Calculated properties

Al4Se3S [P3m1], -1.5% biaxial strain in the (0001) plane by r2SCAN+D3(BJ) → calculated direct band gap 2.768 eV